DFT results

PdCu6 in R-3m by r²SCAN => ⟨V_Bader⟩(Pd) 15.6 Å^3, ⟨V_Bader⟩(Cu) 11.5 Å^3